First-principles data

Crystal  System  Theory  Remark  Initial-state O 1s binding-energy shift (relative to its element's mean in the defect-free film) [eV]  Initial-state O 1s binding-energy shift (relative to the same atom without the defect) [eV]
amorphous phase of In-Ga-Zn-O with 2:1:2 cation stoichiometry  O atom (bonded to 2 In and 2 Zn; 2.27 Å from the defect) at an O vacancy holding two H (charge +2; as one H on metal and a hydroxyl; the missing O was bonded to 3 In and 1 Ga; nearest metals Ga at 1.8 Å, In at 2.3 Å, In at 2.5 Å, In at 2.5 Å and Ga at 3.6 Å)  r2SCAN meta-GGA  not checked against measurements; a learned potential made the glass; without the cell's charged background, about 0.2 eV higher per unit of positive charge; with the core hole its sign may differ  0.35  0.55